{"formula": "Cs4Au2PSb", "sg": "Amm2", "xc": "TPSS", "hole mass (harmonic mean over directions) [m_e]": 1.068}
{"formula": "C10H7I2NO3S", "sg": "P-1", "xc": "rVV10", "hole mass (harmonic mean over directions) [m_e]": 4.419}
{"formula": "C6H8O4", "sg": "P1", "xc": "LDA", "hole mass (harmonic mean over directions) [m_e]": 4.537}
{"formula": "Ag3P", "sg": "Pm-3m", "xc": "r2SCAN", "hole mass (harmonic mean over directions) [m_e]": 0.654, "elastic constant C11 [GPa]": 129.7, "elastic constant C12 [GPa]": 11.11, "elastic constant C44 [GPa]": -0.83}
{"formula": "CsPbCl3", "sg": "Pm-3m", "case": "on the lattice of CsPbBr3", "xc": "LDA", "hole mass (harmonic mean over directions) [m_e]": 0.196}
{"formula": "KBaHgSb", "sg": "P-43m", "xc": "LDA", "hole mass (harmonic mean over directions) [m_e]": 0.266}
{"formula": "C20H17ClN2O4", "sg": "P1", "case": "at a pressure of 2 GPa", "xc": "HSE06+D3", "remark": "doubtful", "hole mass (harmonic mean over directions) [m_e]": 2.855}
{"formula": "CsMg4SbBi2", "sg": "P4/mmm", "xc": "PBEsol", "hole mass (harmonic mean over directions) [m_e]": 0.258, "shear modulus (Hill average) [GPa]": 14.89, "Young's modulus (Hill average) [GPa]": 36.58, "elastic constant C11 [GPa]": 57.34, "elastic constant C12 [GPa]": 10.09}
{"formula": "NaCu2VS4", "sg": "P-42m", "case": "+2.4% uniaxial deformation along [110]", "xc": "GLLB-SC", "remark": "doubtful", "hole mass (harmonic mean over directions) [m_e]": 0.808}
{"formula": "C6H2Cl2O4", "sg": "P21/c", "case": "at a pressure of 6 GPa", "xc": "r²SCAN+D3(BJ)", "hole mass (harmonic mean over directions) [m_e]": 2.077}
{"formula": "HgBeS2", "sg": "R3m", "xc": "r2SCAN", "hole mass (harmonic mean over directions) [m_e]": 0.408}
{"formula": "Li3AgY4Se8", "sg": "P-3m1", "xc": "mBEEF", "hole mass (harmonic mean over directions) [m_e]": 0.458}